{"compound": "vacant triply coordinated oxygen site next to a single Sc atom in HfO2 with Δμ(O) set to −3 eV", "method": "DFT-HSE06", "structural relaxation energy associated with the first electron [eV]": 1.18, "optical trap depth of the first electron [eV]": 2.92, "E_binding [eV]": 0.913}